First-principles data

ordered MnS₀.₇₅Te₀.₂₅ (Cm) was studied in PET-OMat-S (machine-learned potential) (remark: not the ground state), where its lowest zone-centre optic mode frequency (negative when imaginary) equals 38.09 cm-1.
Within DFT (PBEsol), Ga2AlAs3 (P3m1) (at 4 GPa) is found to have a lowest zone-centre optic mode frequency (negative when imaginary) of 52.10 cm-1, a directionally averaged lattice thermal conductivity κL at 300 K of 33.59 W m-1 K-1, a lattice thermal conductivity perpendicular to the c axis at 300 K of 35.62 W m-1 K-1 and an average lattice thermal conductivity of the isotopically pure crystal at 300 K of 34.09 W m-1 K-1.
Within DFT (PBEsol), BaAuP (I41md) is found to have a lowest zone-centre optic mode frequency (negative when imaginary) of 55.81 cm-1.
Within rVV10, VMoS₄ (Pm) is found to have a lowest zone-centre optic mode frequency (negative when imaginary) of 159.5 cm-1.
LaLu3O6 (Pmn21) (+2% biaxial strain in the (100) plane) was studied in DFT (PBEsol), where its lowest zone-centre optic mode frequency (negative when imaginary) equals 45.52 cm-1, its average ε∞ equals 5.004 and its zero-frequency electronic refractive index (directional average) equals 2.237.
Within HSE06+D3(BJ), N₂S₃O₂ (C2/c) (at 6 gigapascals) is found to have a lowest zone-centre optic mode frequency (negative when imaginary) of 58.40 cm-1.
CdHfN₂ (R-3m) was studied in GAM, where its lowest zone-centre optic mode frequency (negative when imaginary) equals 46.87 cm-1, its average ε∞ equals 9.984, its zero-frequency electronic refractive index (directional average) equals 3.160 and its optical birefringence (extraordinary minus ordinary) equals -0.132.
Within HSE06 hybrid DFT, Sc₆Sn₂C (Fm-3m) is found to have a lowest zone-centre optic mode frequency (negative when imaginary) of 108.1 cm-1.
Within r2SCAN meta-GGA, ordered SrAs₀.₂₅P₂.₇₅ (P1) (using the Ba₄AsP₁₁ cell parameters) is found to have a lowest zone-centre optic mode frequency (negative when imaginary) of 46.90 cm-1.
HfZr₂Se₃S₃ (P1) was studied in r2SCAN+D3(BJ), where its lowest zone-centre optic mode frequency (negative when imaginary) equals 61.10 cm-1.
Within r2SCAN meta-GGA, SrZrAs₂O₈ (C2/m) is found to have a lowest zone-centre optic mode frequency (negative when imaginary) of -41.21 cm-1, an average ε∞ of 3.118 and a zero-frequency electronic refractive index (directional average) of 1.766.
hexagonal close-packed Ti (-1% [11-20] uniaxial strain) was studied in MEAM (force field), where its lowest zone-centre optic mode frequency (negative when imaginary) equals 168.8 cm-1.
ordered Si₁.₅Ge₀.₅C₃ (Cm) ((100) in-plane biaxial strain of -1.5%) was studied in PET-MAD-S 1.6 (machine-learned potential), where its lowest zone-centre optic mode frequency (negative when imaginary) equals 183.7 cm-1.
Cd₇S₄Se₃ (R3m) was studied in DFT (PBEsol), where its lowest zone-centre optic mode frequency (negative when imaginary) equals 20.10 cm-1, its directionally averaged lattice thermal conductivity κL at 300 K equals 5.317 W m-1 K-1, its lattice thermal conductivity perpendicular to the c axis at 300 K equals 5.716 W m-1 K-1, its κL along the c axis at 300 K equals 4.520 W m-1 K-1 and its average lattice thermal conductivity of the isotopically pure crystal at 300 K equals 5.461 W m-1 K-1.
CdY₃N (Pmmm) was studied in DFT (PBEsol), where its lowest zone-centre optic mode frequency (negative when imaginary) equals 63.37 cm-1.
AuCuIn₂Te₄ (I-42m) was studied in PET-OMat-S (machine-learned potential), where its lowest zone-centre optic mode frequency (negative when imaginary) equals 21.23 cm-1.
Within rVV10, ordered SnS₀.₅SeTe₀.₅ (P3m1) is found to have a lowest zone-centre optic mode frequency (negative when imaginary) of 24.97 cm-1.
CoGe (Pnma) was studied in DFT (PBEsol), where its lowest zone-centre optic mode frequency (negative when imaginary) equals 109.8 cm-1.
Within r2SCAN meta-GGA, Pb₂SnSSe₂ (P-3m1) is found to have a lowest zone-centre optic mode frequency (negative when imaginary) of -25.74 cm-1.
Within PET-MAD-S 1.6 (machine-learned potential), ordered In₀.₂₅Ga₀.₇₅P₀.₅Sb₀.₅ (P-4m2) ((001) in-plane biaxial strain of -3%, no out-of-plane cell relaxation) is found to have a lowest zone-centre optic mode frequency (negative when imaginary) of 52.40 cm-1.
Within HSE06 hybrid DFT, TiCrSi₃C₅ (P3m1) is found to have a lowest zone-centre optic mode frequency (negative when imaginary) of 88.25 cm-1.
YTiZr (P3m1) (using the YScZr cell parameters) was studied in SevenNet-l3i5 (machine-learned potential), where its lowest zone-centre optic mode frequency (negative when imaginary) equals 40.07 cm-1.
BaSrCaAs₂ (Cmc2₁) was studied in PET-OMAD-S+D3(BJ) (machine-learned potential) (remark: doubtful: it relaxed to a cell whose proportions differ from the given one's by over 8%), where its lowest zone-centre optic mode frequency (negative when imaginary) equals 42.09 cm-1, its directionally averaged lattice thermal conductivity κL at 300 K equals 0.867 W m-1 K-1 and its average lattice thermal conductivity of the isotopically pure crystal at 300 K equals 0.871 W m-1 K-1.
Within DFT (PBEsol), CaMn₂Sb₂ (P2₁/m) (using the CaMn₂Bi₂ cell parameters) is found to have a lowest zone-centre optic mode frequency (negative when imaginary) of 57.46 cm-1.